Calculated properties

(Ge, Ti)-codoped t-Hf0.5Zr0.5O2 (P42/nmc) with dopants on 3.12% and 3.12% of cation sites, respectively, stress-free, one quasi-random Hf15Zr15GeTiO64 cell by r2SCAN+rVV10 -> mean bond length of Ge 1.790 Å